At the PBEsol level, Ti at the Σ11(332)[11̄0] STGB in bcc Mo (1.07 solute atoms per nm²) (remark: the same calculation in r2SCAN missed its lab check; the solute's site lies off the boundary plane) shows a segregation energy from its most stable site in bulk Mo (negative if bound) (most stable site) of 0.13 eV.